Computed values

| Compound | Space group | Theory | Second-largest principal plasma energy ħω_p as a fraction of the largest | Solar absorptance of a flat surface [%] | Daylight transmittance at a film thickness of 10 nm [%] | LSPR quality factor −ε′/ε″ (λ = 633 nm) | Spectral reflectance at 633 nm [%] | Reflectance difference between polarizations at 633 nm [points] |
|---|---|---|---|---|---|---|---|---|
| L12 TiZn3 | Pm-3m | r2SCAN | 1 | 44 | 40 | 0.36 | 54 | 0 |